Calculated properties

Q: What does r2SCAN give for Sr3Zn4Ga4 [Immm]?
A: The average vacancy-set energy is 1.36 eV.

Task: estimate the r2SCAN result for ScGe3 [Cmcm].
Answer: average vacancy-set energy 1.41 eV

Task: estimate the r2SCAN result for D023-Ga3Zr.
Answer: average vacancy-set energy 0.74 eV

Task: estimate the r2SCAN result for hcp zinc [P63/mmc].
Answer: average vacancy-set energy 0.30 eV

Task: estimate the r2SCAN result for hexagonal Pd12FeTi3 [P-6m2].
Answer: average vacancy-set energy 1.72 eV

Q: What does r2SCAN give for ScNb2Si2 [P4/mbm]?
A: The average vacancy-set energy is 2.98 eV.

Q: What does r2SCAN give for orthorhombic In6Mg6Sr [Immm]?
A: The average vacancy-set energy is 0.69 eV.

Q: What does r2SCAN give for orthorhombic Ga5Pd5Y2 [Pmmm]?
A: The average vacancy-set energy is 1.07 eV.

Q: What does r2SCAN give for CrB-type yttrium monosilicide?
A: The average vacancy-set energy is 2.14 eV.

Q: What does r2SCAN give for monoclinic Cu7Ge [P21/m]?
A: The average vacancy-set energy is 0.36 eV.

Q: What does r2SCAN give for orthorhombic RuFeEr [Imma]?
A: The average vacancy-set energy is 2.41 eV.

Task: estimate the r2SCAN result for monoclinic AlGa3Ca3 [C2/m].
Answer: average vacancy-set energy 1.34 eV

Q: What does r2SCAN give for orthorhombic Au3Pd5 [Cmmm]?
A: The average vacancy-set energy is 1.06 eV.

Q: What does r2SCAN give for cubic GaNi6La12 [Im-3]?
A: The average vacancy-set energy is 1.26 eV.

Q: What does r2SCAN give for hexagonal AlFe3Sc2 [P63/mmc]?
A: The average vacancy-set energy is 2.46 eV.

Task: estimate the r2SCAN result for MgPd2Al [P4/mmm].
Answer: average vacancy-set energy 1.12 eV